Calculated properties

| Compound | Case | Functional | Remark | Initial-state contribution to the Ga 1s binding energy shift from the average over Ga atoms in the defect-free film [eV] | Initial-state ΔBE(Ga 1s) vs. the same atom without the defect [eV] |
|---|---|---|---|---|---|
| amorphous In-Ga-Zn oxide (In:Ga:Zn = 2:3:1) | Ga atom (bonded to 5 O; 3.91 Å from the defect) (the higher in shift of 2 such) at an O vacancy holding two H (charge +2; as one H on metal and a hydroxyl; the missing O was bonded to 1 In and 2 Ga; nearest metals Ga at 1.9 Å, In at 2.1 Å, Ga at 2.5 Å, In at 3.1 Å and Ga at 3.5 Å) | r²SCAN | not checked against measurements; a learned potential made the glass; without the cell's charged background, about 0.2 eV higher per unit of positive charge; with the core hole its sign may differ | -0.09 | -0.02 |
| amorphous In-Ga mixed oxide with a molar In-to-Ga ratio of 1:5 | Ga atom (bonded to 5 O; 3.92 Å from the defect) at an O vacancy (charge 0; the missing O was bonded to 1 In and 2 Ga; nearest metals In at 1.4 Å, Ga at 1.5 Å, Ga at 2.5 Å, In at 3.4 Å and Ga at 3.6 Å) | r²SCAN | not checked against measurements; a learned potential made the glass; with the core hole its sign may differ | 0.35 | -0.13 |
| amorphous Ga-Zn oxide (Ga:Zn = 1:1) | Ga atom (with a share of the trapped electrons; neighbours O at 1.83, 1.91 and 1.97 Å; nearest metal Zn at 2.34 Å; 4.07 Å from the defect) at interstitial H (charge -1; as a hydroxyl; nearest metals Zn at 2.2 Å, Zn at 2.3 Å, Zn at 2.4 Å, Zn at 2.5 Å and Zn at 2.8 Å) | r²SCAN | not checked against measurements; a learned potential made the glass; metals trap two of the electrons; includes a lasting rearrangement of the glass; without the cell's charged background, about 0.2 eV higher per unit of positive charge; with the core hole its sign may differ | -0.14 | -0.07 |
| amorphous Ga2O3 | Ga atom (bonded to 5 O; 3.77 Å from the defect) at interstitial H (charge +1; as a hydroxyl; nearest metals Ga at 2.3 Å, Ga at 2.6 Å, Ga at 2.7 Å, Ga at 2.7 Å and Ga at 2.9 Å) | r²SCAN | not checked against measurements; a learned potential made the glass; without the cell's charged background, about 0.2 eV higher per unit of positive charge; with the core hole its sign may differ | 0.32 | 0.14 |
| amorphous Ga-Zn mixed oxide with a molar Ga-to-Zn ratio of 5:1 | Ga atom (bonded to 4 O; to 5 O without the defect; 1.96 Å from the defect) at an O vacancy holding one H (charge +1; as H on metal; the missing O was bonded to 3 Ga; nearest metals Ga at 1.6 Å, Ga at 2.0 Å, Ga at 3.0 Å, Ga at 3.1 Å and Zn at 3.3 Å) | r²SCAN | not checked against measurements; a learned potential made the glass; includes a lasting rearrangement of the glass; without the cell's charged background, about 0.2 eV higher per unit of positive charge; with the core hole its sign may differ | 0.55 | 0.20 |
| amorphous Ga-Zn mixed oxide with a molar Ga-to-Zn ratio of 2:1 | Ga atom (bonded to 5 O; 3.46 Å from the defect) at an O vacancy (charge +2; the missing O was bonded to 2 Ga and 1 Zn; nearest metals Ga at 1.9 Å, Ga at 2.1 Å, Zn at 2.5 Å, Ga at 3.4 Å and Ga at 3.5 Å) | r²SCAN | not checked against measurements; a learned potential made the glass; without the cell's charged background, about 0.2 eV higher per unit of positive charge; with the core hole its sign may differ | -0.14 | 0.23 |
| amorphous In-Ga-Zn oxide (In:Ga:Zn = 1:4:1) | Ga atom (bonded to 4 O; 3.39 Å from the defect) at an O vacancy (charge +2; the missing O was bonded to 1 In and 2 Ga; nearest metals Ga at 2.6 Å, In at 2.6 Å, Ga at 2.8 Å, Ga at 3.0 Å and Ga at 3.2 Å) | r²SCAN | not checked against measurements; a learned potential made the glass; without the cell's charged background, about 0.2 eV higher per unit of positive charge; with the core hole its sign may differ | -0.30 | 0.22 |
| amorphous In-Ga mixed oxide with a molar In-to-Ga ratio of 2:1 | Ga atom (with a share of the trapped electrons; neighbours O at 1.90, 1.91, 2.07 and 2.12 Å; nearest metal Ga at 2.60 Å; 1.85 Å from the defect) at an O vacancy holding one H (charge -1; as H on metal; the missing O was bonded to 1 In and 2 Ga; nearest metals Ga at 1.8 Å, Ga at 2.0 Å, In at 2.4 Å, Ga at 2.8 Å and In at 3.1 Å) | r²SCAN | not checked against measurements; a learned potential made the glass; it may ionize in a larger cell; metals trap two of the electrons, and in HSE06 such forms are almost never as stable as charge +1; without the cell's charged background, about 0.2 eV higher per unit of positive charge; with the core hole its sign may differ | -0.10 | -0.23 |
| amorphous In-Ga mixed oxide with a molar In-to-Ga ratio of 1:1 | Ga atom (bonded to 4 O; 2.85 Å from the defect) at an O vacancy with one H 2.5 Å away (charge -1; as H on metal; the missing O was bonded to 3 In; the metals nearest to the vacant site are In at 1.6 Å, In at 1.9 Å, In at 2.2 Å, Ga at 3.2 Å and In at 3.5 Å) | r²SCAN | not checked against measurements; a learned potential made the glass; metals trap two of the electrons, and in HSE06 such forms are almost never as stable as charge +1; without the cell's charged background, about 0.2 eV higher per unit of positive charge; with the core hole its sign may differ | 0.10 | 0.04 |
| InGaZnO$_{4}$ in the amorphous phase | Ga atom (with a share of the trapped electrons; neighbours O at 1.91, 1.98 and 1.98 Å; nearest metal Ga at 2.54 Å; 1.79 Å from the defect) at an O vacancy holding one H (charge -1; as H on metal; the missing O was bonded to 1 In and 2 Ga; nearest metals Ga at 1.7 Å, Ga at 1.8 Å, In at 2.4 Å, Zn at 2.8 Å and Zn at 3.2 Å) | r²SCAN | not checked against measurements; a learned potential made the glass; metals trap two of the electrons, and in HSE06 such forms are almost never as stable as charge +1; without the cell's charged background, about 0.2 eV higher per unit of positive charge; with the core hole its sign may differ | 0.08 | -0.14 |